formula	symmetry	case	theory	remark	ΔE_sub [eV]
KCu4S3	P4/mmm	substitutional Ba on the K site (BaK), 1 in 4	HSE06	doubtful: it includes the strain energy of another functional's geometry	-2.6
Zr3AlC2 MAX phase	-	substitutional Ga on the Al site (GaAl), 1 in 6	PBEsol	-	-0.3
Ba3Ti2O6	I4/mmm	substitutional Cd on the Ti site (CdTi), 1 in 6	PBEsol	doubtful: it relaxed to a cell whose proportions differ from the given one's by over 8%	3.2
ordered Cd0.8Hg0.2S0.6Te0.4	Cm	substitutional As on the Te site (AsTe) (next to 2 Cd and 2 Hg), 1 in 6	HSE06	doubtful: it includes the strain energy of another functional's geometry	1.5
Bi3AsSe3	P21/m	Cl substituting for Se (site 1 of 3), 1 in 12	r2SCAN	doubtful: the cells may differ in a second way, such as a distortion that only some of them made, so their differences needn't come from the stated change	-0.7
SrMg2Zn2Ge2	R-3m	substitutional Ga on the Ge site (GaGe), 1 in 8	PBEsol	-	0.0
CV2	P-3m1	substitutional Y on the vanadium site (Y_V), 1 in 18	HSE06	-	3.5
Ti2Pt9Ge	P4/mmm	substitutional Au on the Pt site (AuPt) (site 1 of 4), 1 in 18	HSE06	-	1.1
Na2RuF6	P-31m	substitutional Rb on the Na site (RbNa), 1 in 6	PBEsol	-	0.2
Sr2CuO3	Immm	substitutional Se on the O site (SeO) (next to 2 Cu), 1 in 15	BEEF-vdW	doubtful: it includes the strain energy of another functional's geometry	3.7
ordered Cd0.25Hg0.75Te	R3m	substitutional Li on the Hg site (LiHg) (site 2 of 3), 1 in 12	SevenNet-l3i5+D3(BJ) (machine-learned potential)	-	-1.3
Ba2BiNbO6	I4/m	substitutional Zr on the Nb site (ZrNb), 1 in 4	r2SCAN	-	-0.2
Cs2AsBr5	I4mm	Ba substituting for Cs, 1 in 8	PET-OMat-S (machine-learned potential)	-	-1.3
Sr3BeN2O	P4/mmm	Ga substituting for Be, 1 in 4	MS1	-	2.3
kesterite Cu2ZnSnS4	-	substitutional Sc on the Sn site (ScSn), 1 in 4	r2SCAN+rVV10	-	-3.1
MgRh3In2	P4/mmm	substitutional Pb on the In site (PbIn), 1 in 8	r2SCAN	-	1.2